Relaxed structures from a DFT study of RuCl adsorbed on Al/Ru-terminated RuAl(110)

They can include metastable forms and reference structures, such as a clean host or a free molecule. Learned potentials proposed many of the starting structures, and made any amorphous part.

A slab (Al32ClRu33), relaxed in rev-vdW-DF2 with the first 32 atoms held:
66
Lattice="10.3674 0 0 -3.4558 9.7744 0 0 0 22.5" pbc="T T F"
Ru 0.864 1.222 6
Al 3.456 1.222 6
Ru 6.048 1.222 6
Al 8.639 1.222 6
Al 0 3.665 6
Ru 2.592 3.665 6
Al 5.184 3.665 6
Ru 7.776 3.665 6
Ru -0.864 6.109 6
Al 1.728 6.109 6
Ru 4.32 6.109 6
Al 6.912 6.109 6
Al -1.728 8.553 6
Ru 0.864 8.553 6
Al 3.456 8.553 6
Ru 6.048 8.553 6
Al 0 0 8.116
Ru 2.592 0 8.116
Al 5.184 0 8.116
Ru 7.776 0 8.116
Ru -0.864 2.444 8.116
Al 1.728 2.444 8.116
Ru 4.32 2.444 8.116
Al 6.912 2.444 8.116
Al -1.728 4.887 8.116
Ru 0.864 4.887 8.116
Al 3.456 4.887 8.116
Ru 6.048 4.887 8.116
Ru -2.592 7.331 8.116
Al 0 7.331 8.116
Ru 2.592 7.331 8.116
Al 5.184 7.331 8.116
Al 3.501 1.286 10.128
Al 6.866 6.045 10.129
Ru 6.065 1.22 10.208
Al 8.652 1.213 10.199
Ru 7.783 3.65 10.208
Al 0 3.666 10.212
Ru 2.585 3.681 10.208
Al 5.184 3.665 10.23
Al 1.715 6.118 10.199
Ru 4.303 6.111 10.208
Al -1.728 8.553 10.163
Al 3.456 8.553 10.212
Ru 0.892 1.202 10.276
Ru -0.892 6.129 10.277
Ru 6.075 8.533 10.277
Ru 0.836 8.572 10.276
Ru 2.655 0.089 12.249
Ru 7.713 7.242 12.249
Ru 7.773 0.031 12.299
Ru 4.296 2.41 12.31
Ru 9.473 2.436 12.299
Ru 0.894 4.895 12.299
Ru 6.071 4.919 12.31
Ru 2.595 7.3 12.299
Al 1.696 2.493 12.366
Al 6.875 2.47 12.356
Al -1.696 4.839 12.366
Al 3.493 4.861 12.356
Al 5.128 7.344 12.366
Al 1.785 9.76 12.366
Al 10.319 0.035 12.46
Al 0.049 7.297 12.461
Ru -1.727 8.555 13.947
Cl -1.717 8.567 16.175

A slab (Al32ClRu33), relaxed in rev-vdW-DF2 with the first 32 atoms held:
66
Lattice="10.3674 0 0 -3.4558 9.7744 0 0 0 22.5" pbc="T T F"
Ru 0.864 1.222 6
Al 3.456 1.222 6
Ru 6.048 1.222 6
Al 8.639 1.222 6
Al 0 3.665 6
Ru 2.592 3.665 6
Al 5.184 3.665 6
Ru 7.776 3.665 6
Ru -0.864 6.109 6
Al 1.728 6.109 6
Ru 4.32 6.109 6
Al 6.912 6.109 6
Al -1.728 8.553 6
Ru 0.864 8.553 6
Al 3.456 8.553 6
Ru 6.048 8.553 6
Al 0 0 8.116
Ru 2.592 0 8.116
Al 5.184 0 8.116
Ru 7.776 0 8.116
Ru -0.864 2.444 8.116
Al 1.728 2.444 8.116
Ru 4.32 2.444 8.116
Al 6.912 2.444 8.116
Al -1.728 4.887 8.116
Ru 0.864 4.887 8.116
Al 3.456 4.887 8.116
Ru 6.048 4.887 8.116
Ru -2.592 7.331 8.116
Al 0 7.331 8.116
Ru 2.592 7.331 8.116
Al 5.184 7.331 8.116
Al 0.045 3.73 10.129
Al 3.41 8.489 10.129
Al 3.456 1.222 10.212
Al 8.639 1.222 10.163
Ru 2.609 3.664 10.208
Al 5.196 3.656 10.199
Ru -0.871 6.125 10.208
Al 1.728 6.109 10.23
Ru 4.327 6.093 10.208
Al 6.911 6.109 10.212
Al -1.741 8.562 10.2
Ru 0.846 8.554 10.208
Ru 0.836 1.242 10.277
Ru 6.075 1.202 10.276
Ru 7.803 3.646 10.276
Ru 6.019 8.572 10.277
Ru -0.8 2.531 12.249
Ru 4.258 9.685 12.249
Ru 4.319 2.475 12.299
Ru 0.841 4.855 12.31
Ru 6.018 4.877 12.299
Ru -2.561 7.337 12.299
Ru 2.615 7.363 12.31
Ru -0.859 9.744 12.299
Al 5.129 0.014 12.366
Al 1.786 2.43 12.367
Al 3.419 4.913 12.355
Al 8.608 4.934 12.366
Al 0.037 7.305 12.356
Al 5.216 7.281 12.367
Al 6.866 2.476 12.461
Al -3.404 9.738 12.46
Ru 8.648 1.216 13.948
Cl 8.697 1.181 16.175

A slab (Al32ClRu33), relaxed in rev-vdW-DF2 with the first 32 atoms held:
66
Lattice="10.3674 0 0 -3.4558 9.7744 0 0 0 22.5" pbc="T T F"
Ru 0.864 1.222 6
Al 3.456 1.222 6
Ru 6.048 1.222 6
Al 8.639 1.222 6
Al 0 3.665 6
Ru 2.592 3.665 6
Al 5.184 3.665 6
Ru 7.776 3.665 6
Ru -0.864 6.109 6
Al 1.728 6.109 6
Ru 4.32 6.109 6
Al 6.912 6.109 6
Al -1.728 8.553 6
Ru 0.864 8.553 6
Al 3.456 8.553 6
Ru 6.048 8.553 6
Al 0 0 8.116
Ru 2.592 0 8.116
Al 5.184 0 8.116
Ru 7.776 0 8.116
Ru -0.864 2.444 8.116
Al 1.728 2.444 8.116
Ru 4.32 2.444 8.116
Al 6.912 2.444 8.116
Al -1.728 4.887 8.116
Ru 0.864 4.887 8.116
Al 3.456 4.887 8.116
Ru 6.048 4.887 8.116
Ru -2.592 7.331 8.116
Al 0 7.331 8.116
Ru 2.592 7.331 8.116
Al 5.184 7.331 8.116
Al -0.045 3.601 10.129
Al 3.501 8.617 10.129
Ru 0.872 1.206 10.208
Al 3.456 1.222 10.212
Ru 6.041 1.237 10.208
Al 8.64 1.222 10.23
Al 5.171 3.674 10.2
Ru 7.758 3.667 10.208
Al 1.727 6.109 10.163
Al 6.912 6.109 10.212
Al -1.715 8.543 10.199
Ru 6.065 8.551 10.208
Ru 2.564 3.685 10.276
Ru -0.836 6.089 10.276
Ru 4.292 6.128 10.277
Ru 0.892 8.533 10.277
Ru 0.801 4.798 12.25
Ru 2.655 7.419 12.248
Ru -0.841 2.476 12.31
Ru 4.35 2.452 12.299
Ru 6.05 4.856 12.299
Ru -2.595 7.362 12.299
Ru 4.297 9.742 12.31
Ru -0.894 9.767 12.298
Al 5.152 0.049 12.367
Al 10.331 0.026 12.355
Al 1.76 2.395 12.366
Al 6.948 2.418 12.355
Al 8.583 4.901 12.366
Al 5.24 7.317 12.367
Al 3.503 4.853 12.461
Al -0.05 7.366 12.46
Ru 1.722 6.114 13.947
Cl 1.696 6.149 16.175

A slab (Al32ClRu33), relaxed in rev-vdW-DF2 with the first 32 atoms held:
66
Lattice="10.3674 0 0 -3.4558 9.7744 0 0 0 22.5" pbc="T T F"
Ru 0.864 1.222 6
Al 3.456 1.222 6
Ru 6.048 1.222 6
Al 8.639 1.222 6
Al 0 3.665 6
Ru 2.592 3.665 6
Al 5.184 3.665 6
Ru 7.776 3.665 6
Ru -0.864 6.109 6
Al 1.728 6.109 6
Ru 4.32 6.109 6
Al 6.912 6.109 6
Al -1.728 8.553 6
Ru 0.864 8.553 6
Al 3.456 8.553 6
Ru 6.048 8.553 6
Al 0 0 8.116
Ru 2.592 0 8.116
Al 5.184 0 8.116
Ru 7.776 0 8.116
Ru -0.864 2.444 8.116
Al 1.728 2.444 8.116
Ru 4.32 2.444 8.116
Al 6.912 2.444 8.116
Al -1.728 4.887 8.116
Ru 0.864 4.887 8.116
Al 3.456 4.887 8.116
Ru 6.048 4.887 8.116
Ru -2.592 7.331 8.116
Al 0 7.331 8.116
Ru 2.592 7.331 8.116
Al 5.184 7.331 8.116
Al 8.685 1.286 10.129
Al 1.683 6.045 10.129
Ru 0.881 1.22 10.208
Al 3.469 1.212 10.2
Ru 2.599 3.65 10.208
Al 0 3.666 10.23
Al 5.184 3.666 10.212
Ru 7.768 3.681 10.208
Ru -0.882 6.111 10.208
Al 6.898 6.118 10.199
Al -1.728 8.553 10.212
Al 3.456 8.553 10.163
Ru 6.076 1.203 10.277
Ru 4.292 6.129 10.276
Ru 0.891 8.533 10.277
Ru 6.02 8.572 10.276
Ru 7.837 0.09 12.249
Ru 2.528 7.243 12.249
Ru 2.587 0.031 12.299
Ru 4.289 2.437 12.299
Ru 9.48 2.412 12.31
Ru 0.887 4.92 12.31
Ru 6.077 4.897 12.299
Ru 7.776 7.3 12.299
Al 1.69 2.47 12.355
Al 6.879 2.494 12.367
Al 3.487 4.84 12.367
Al -1.691 4.862 12.355
Al -0.058 7.345 12.367
Al -3.401 9.761 12.366
Al 5.132 0.036 12.46
Al 5.229 7.298 12.46
Ru 3.448 8.558 13.947
Cl 3.408 8.592 16.174
